With HSE06, we obtain for monoclinic Cd2Zn4SSe5 [Cm] a computed band gap of 2.04 eV.
With HSE06, we obtain for orthorhombic cesium sodium fluoride CsNa2F3 (010) [Immm] (9.1 Å slab) a computed band gap of 6.75 eV.
With DSH, we obtain for orthorhombic ordered Hg0.25Mg0.75Te [Pmm2] a computed band gap of 2.48 eV.
Calculations on the (11-20) surface of PtAu3 [R-3m] (8.5 Å film) with LDA yield a computed band gap of 0.00 eV.
Calculations on the (100) surface of HgZnS2 [Pna21] (10.2 Å film) with HSE06 yield a computed band gap of 2.14 eV.
Calculations on orthorhombic vanadium carbide V3C (010) [Pnma] (13.1 Å slab) with HSE06 yield a computed band gap of 0.00 eV.
Calculations on orthorhombic cadmium mercury telluride Cd2HgTe3 [Cmc2_1] with mBJ yield a computed band gap of 1.14 eV.
With HISS, we obtain for K2HgGeSe4 [I-42m] a computed band gap of 2.82 eV.